Computed values

the reactant complex of the gas-phase oxidative addition MoCp(CO)(NO) + SiH2Cl2 → MoH(SiHCl2)Cp(CO)(NO), singlet by PBE0-D3(BJ)//ωB97X-D3(BJ) (ωB97X-V for some structures) (remark: not checked against measurements) → H<sub>rel</sub> (298 K, separated reactants as zero) -88.5 kJ mol⁻¹
an intermediate of the gas-phase addition MoO2Cl2 + HCHO → Mo(HCOO)(OH)Cl2, singlet, whose only reacting bonds are the old H-C and the new C-O by r2SCAN-D4//ωB97X-D3(BJ) (remark: not checked against measurements) → H<sub>rel</sub> (298 K, separated reactants as zero) -14.0 kJ mol⁻¹